{"compound": "Ir4Sb3SnSr2", "space_group": "P-4m2, no. 115", "system": "neutral Sb(Ir) (site 3 of 3), 30-atom cell", "method": "r2SCAN meta-GGA", "density of states within about 0.4 eV of the Fermi level [states/eV per atom]": 0.517}
{"compound": "In2Mg9Sn", "space_group": "P4/mmm, no. 123", "system": "neutral In(i), 24-atom cell", "method": "GGA-PBEsol", "density of states within about 0.4 eV of the Fermi level [states/eV per atom]": 0.391}
{"compound": "Nb2PtS8Sn", "system": "neutral V(S) (site 1 of 8) in a sheet, 36-atom cell", "method": "GFN1-xTB (tight binding)", "density of states within about 0.4 eV of the Fermi level [states/eV per atom]": 0.485}
{"compound": "In2ZnZr3", "space_group": "P4/mmm, no. 123", "method": "GGA-PBEsol", "density of states within about 0.4 eV of the Fermi level [states/eV per atom]": 0.773}
{"compound": "Ni3Ta", "space_group": "Pm-3n, no. 223", "system": "Nb(Ta), 1 in 8", "method": "v2-sregTM", "density of states within about 0.4 eV of the Fermi level [states/eV per atom]": 0.869}
{"compound": "CInZr3", "space_group": "Pm-3m, no. 221", "system": "Nb(Zr), 8.33% Nb", "method": "GGA-PBEsol", "remark": "doubtful: the cells may differ in a second way, such as a distortion that only some of them made, so their differences needn't come from the stated change", "density of states within about 0.4 eV of the Fermi level [states/eV per atom]": 0.556}
{"compound": "ordered NbS0.5Se1.5", "space_group": "P-6m2, no. 187", "system": "neutral N(i), 36-atom cell", "method": "r2SCAN meta-GGA", "density of states within about 0.4 eV of the Fermi level [states/eV per atom]": 0.580}
{"compound": "Mo3SnS6Se2", "space_group": "P3m1", "method": "SG4", "density of states within about 0.4 eV of the Fermi level [states/eV per atom]": 0.075}
{"compound": "1T-SiTe2", "space_group": "P-3m1", "system": "Pb substituting for Si, 1 in 9", "method": "HSE06+D3(BJ)", "density of states within about 0.4 eV of the Fermi level [states/eV per atom]": 0.320}
{"compound": "As2MgPd7Sb2", "space_group": "C2/m, no. 12", "method": "r²SCAN+SOC", "density of states within about 0.4 eV of the Fermi level [states/eV per atom]": 0.427}
{"compound": "AuPt4Sc", "space_group": "F-43m, no. 216", "method": "SCAN+rVV10", "density of states within about 0.4 eV of the Fermi level [states/eV per atom]": 0.531}
{"compound": "Hf3N7Ti4", "space_group": "I4mm, no. 107", "system": "C(N) (site 1 of 7), 7.14% C", "method": "GGA-PBEsol", "density of states within about 0.4 eV of the Fermi level [states/eV per atom]": 0.366}